DFT results

According to PBEsol, CaPdCu4 (F-43m) (on the lattice of CaPdAg4) (remark: without LO-TO splitting) has a top zone-centre optical mode of 146 1/cm. At the r2SCAN level, V5RhGa2 (P-4m2) shows an atomic volume of 13.3 A^3/atom. According to PBEsol, orthorhombic InRb$_3$P$_2$ (Ibam, No. 72) (remark: doubtful) has a total (electronic + ionic) dielectric constant of 13.5. At the SevenNet-l3i5 (machine-learned potential) level, rhombohedral CuLaSeTe (R-3m, No. 166) shows a ΔH$_f$ of -1.15 eV per atom. According to r2SCAN, orthorhombic PtMo$_2$Ta (Ama2, No. 40) has an average DOS within approximately ±0.2 eV of the Fermi level of 0.989 states/eV per atom. According to PBEsol, tetragonal HfZnN$_2$ (I4$_1$/amd, No. 141) has a density ρ of 10.15 g cm⁻³, an average nearest-neighbor distance ⟨d$_{NN}$⟩ of 2.175 angstrom, a unit cell dimension a of 4.336 angstrom, a c-axis length of 9.465 angstrom and a ⟨d⟩ from the Zn site to its 6 NNs of 2.298 angstrom. According to r2SCAN+rVV10, tetragonal Zn$_6$CuMn (P4/mmm, No. 123) (+1% (001) biaxial strain) has an atomic volume of 13.4 A^3/atom. At the r2SCAN level, monoclinic ordered In$_{0.75}$Al$_{0.25}$Sb$_{0.25}$As$_{0.75}$ (Cm, No. 8) shows a lowest optical-branch frequency at the BZ center (negative for an imaginary mode) of 40.21 1/cm. According to HSE06, tetragonal Cu$_2$CaSiO$_4$ (I-42m, No. 121) (remark: doubtful: it relaxed to a cell whose proportions differ from the given one's by over 8%) has a Θ$_D$ (elastic) of 381.5 K. According to r2SCAN, tetragonal InCu$_2$Ca (P4/mmm, No. 123) has an average DOS within approximately ±0.2 eV of the Fermi level of 0.383 states/eV per atom, an avg. Fermi velocity v$_F$ of 7.869 10⁵ m/s, a ħω_p (directional average) of 7.243 eV, a Drude plasma frequency for light polarized in the basal plane of 6.154 eV, a c-axis Drude plasma frequency of 9.035 eV and a direction-averaged ρλ of 9.346 10⁻¹⁶ Ω m². At the rigid-ion Morse (force field) level, orthorhombic ZnMgGeO$_4$ (Imma, No. 74) (remark: without LO-TO splitting) shows a top zone-centre optical mode of 849 1/cm. According to PET-OMAD-S+D3(BJ) (machine-learned potential), chalcopyrite GaAgTe$_2$ (sheared by +1.2% between the [100] and [001] axes) has an energy relative to the unstrained structure of 0.331 meV per atom and a shearing stress of 0.296 GPa.